When the (112̄0) surface plane of Cd₃MgSTe₃ [No. 156] (film 11.1 angstroms in thickness) is calculated with N12-SX, the calculated bandgap energy is 2.4 eV.